{"formula": "Sr2MnTiO6(110) surface", "sg": "Fm-3m, cubic", "case": "terminated by a half-occupied layer of O, with Sr2MnTiO2 beneath, from the bulk band edges", "xc": "HSE06", "electron affinity χ [eV]": 4.54}
{"formula": "Ba2YFe3O8(101) surface", "sg": "P4/mmm, tetragonal", "case": "terminated by a half-occupied layer of O, with O and BaFe beneath, from the bulk band edges", "xc": "HSE06", "electron affinity χ [eV]": 2.06}
{"formula": "B2S3", "sg": "P21/c", "case": "(101) surface, ending in S (out of BS) over B (out of BS), S, BS, B4S6, BS, S, BS, BS and S, from the bulk band edges", "xc": "r²SCAN+rVV10", "electron affinity χ [eV]": 4.25}
{"formula": "Ca6ZrSe8", "sg": "Fm-3m", "case": "(110) surface, ending in half a plane of Se over half a plane of Ca, half a plane of Se and Ca2ZrSe4, from the bulk band edges", "xc": "HSE06", "electron affinity χ [eV]": 2.92}
{"formula": "TeSe2(01-18) surface", "sg": "R-3m, rhombohedral", "case": "Se-terminated, with Te beneath, from the bulk band edges", "xc": "r²SCAN+rVV10", "electron affinity χ [eV]": 4.93}
{"formula": "Ho3GaO6(100) surface", "sg": "Cmc2_1, orthorhombic", "case": "terminated by a half-occupied layer of O, with Ho, a half-occupied layer of O and HoGaO2 beneath, from the bulk band edges", "xc": "r2SCAN", "remark": "4f levels left out", "electron affinity χ [eV]": 1.69}
{"formula": "Ca2AlTaO6(10-1) surface", "sg": "P2_1/c, monoclinic", "case": "terminated by 2 O, with O beneath, from the bulk band edges", "xc": "r2SCAN", "electron affinity χ [eV]": 2.15}
{"formula": "RbLi6(BO3)2F(100) surface", "sg": "Pnma, orthorhombic", "case": "Li4O2-terminated, with F beneath, from the bulk band edges", "xc": "HSE06", "electron affinity χ [eV]": -0.63}
{"formula": "bismuth tantalate(01-1) surface", "sg": "P-1, triclinic", "case": "O-terminated, with O and TaO beneath, from the bulk band edges", "xc": "HSE06", "electron affinity χ [eV]": 3.29}
{"formula": "HfNb3O6(10-11) surface", "sg": "R-3, rhombohedral", "case": "O-terminated, with O and HfNb beneath, from the bulk band edges", "xc": "r2SCAN", "electron affinity χ [eV]": 3.06}
{"formula": "indium telluride chloride(100) surface", "sg": "P2_1/c, monoclinic", "case": "TeCl-terminated, with In beneath, from the bulk band edges", "xc": "r²SCAN+rVV10", "electron affinity χ [eV]": 4.33}
{"formula": "Rb3H6TeO6Cl3", "sg": "R-3c", "case": "(02-21) surface, ending in H over O, H (out of HCl), HO2 (out of RbHO2) and Te, from the bulk band edges", "xc": "HSE06", "electron affinity χ [eV]": 2.21}
{"formula": "zinc azide(20-1) surface", "sg": "C2, monoclinic", "case": "terminated by a half-occupied layer of N, with N beneath, from the bulk band edges", "xc": "r2SCAN", "electron affinity χ [eV]": 2.94}
{"formula": "Ti3O3N2(010) surface", "sg": "Cmcm, orthorhombic", "case": "terminated by 2 O, with 2 Ti beneath, from the bulk band edges", "xc": "HSE06", "electron affinity χ [eV]": 4.47}
{"formula": "C6H2Cl3OTl(001) surface", "sg": "C2/c, monoclinic", "case": "H-terminated, with Cl beneath, from the bulk band edges", "xc": "HSE06", "electron affinity χ [eV]": 2.17}
{"formula": "alpha-CaAlF5", "sg": "C2/c", "case": "(110) surface, ending in F over F and Ca, from the bulk band edges", "xc": "HSE06", "electron affinity χ [eV]": 0.83}
{"formula": "Ca2AlMoO6(001) surface", "sg": "P2_1/c, monoclinic", "case": "terminated by a half-occupied layer of Ca2O2, with 2 O beneath, from the bulk band edges", "xc": "HSE06", "electron affinity χ [eV]": 1.61}
{"formula": "trirutile LiFe2F6(100) surface", "sg": "P4_2nm, tetragonal", "case": "terminated by 3 F, with LiFe2 beneath, from the bulk band edges", "xc": "r²SCAN+U", "electron affinity χ [eV]": 5.59}
{"formula": "La3AlO6(010) surface", "sg": "Cmc2_1, orthorhombic", "case": "terminated by 2 O, with O beneath, from the bulk band edges", "xc": "r2SCAN", "electron affinity χ [eV]": 0.98}
{"formula": "Mg5CdO6(131) surface", "sg": "C2/m, monoclinic", "case": "O-terminated, with Mg5CdO4 beneath, from the bulk band edges", "xc": "r2SCAN", "electron affinity χ [eV]": 1.26}
{"formula": "potassium oxopentachlororhenate(V)", "sg": "Pnma, orthorhombic", "case": "(100) face, terminated by a half-occupied layer of O2Cl2, with Re, 2 Cl, 2 K, Cl, 2 Cl, Cl, 2 K, 2 Cl, Re and O2Cl2 beneath, from the bulk band edges", "xc": "HSE06", "electron affinity χ [eV]": 4.17}
{"formula": "Nd2US5(011) surface", "sg": "Pnma, orthorhombic", "case": "Nd-terminated, with S beneath, from the bulk band edges", "xc": "r2SCAN", "remark": "4f levels left out", "electron affinity χ [eV]": 3.53}
{"formula": "YScTe3(10-2) surface", "sg": "P2_1/m, monoclinic", "case": "Te-terminated, with YTe, Sc and Te beneath, from the bulk band edges", "xc": "HSE06", "electron affinity χ [eV]": 4.97}
{"formula": "RuIn3(111) surface", "sg": "P4_2/mnm, tetragonal", "case": "terminated by 2 In, with Ru beneath, from the bulk band edges", "xc": "HSE06", "electron affinity χ [eV]": 3.72}
{"formula": "CuPS3(101) surface", "sg": "P4_2/mnm, tetragonal", "case": "S-terminated, with Cu beneath, from the bulk band edges", "xc": "HSE06", "electron affinity χ [eV]": 3.78}
{"formula": "AlVW2O8(111) surface", "sg": "P2/c, monoclinic", "case": "terminated by 2 O, with 2 O and 2 O beneath, from the bulk band edges", "xc": "r²SCAN+U", "electron affinity χ [eV]": 4.14}
{"formula": "Ca5MnO6(51-1) surface", "sg": "C2/m, monoclinic", "case": "Ca5MnO6-terminated, with Ca5MnO6 beneath, from the bulk band edges", "xc": "r²SCAN+U", "electron affinity χ [eV]": 0.13}
{"formula": "Ca2FeSbO6", "sg": "P21/c", "case": "(010) surface, ending in 2 O over Ca, from the bulk band edges", "xc": "HSE06", "electron affinity χ [eV]": 3.85}
{"formula": "ordered InSb0.5P0.5(110) surface", "sg": "I-42d, tetragonal", "case": "In-terminated, with SbP beneath, from the bulk band edges", "xc": "r²SCAN+rVV10", "electron affinity χ [eV]": 4.50}
{"formula": "NbSbF10(01-4) surface", "sg": "P-1, triclinic", "case": "terminated by 4 F (out of 7 F), with 3 F (out of 7 F) and Nb2Sb2F6 beneath, from the bulk band edges", "xc": "HSE06", "electron affinity χ [eV]": 5.14}
{"formula": "C2H3KS3", "sg": "P21/c", "case": "(100) surface, ending in H over 2 H, C and 2 S, from the bulk band edges", "xc": "r²SCAN+rVV10", "electron affinity χ [eV]": 2.46}
{"formula": "Bi10Mo3O24", "sg": "C2", "case": "(100) surface, ending in BiO over O, from the bulk band edges", "xc": "HSE06", "electron affinity χ [eV]": 2.88}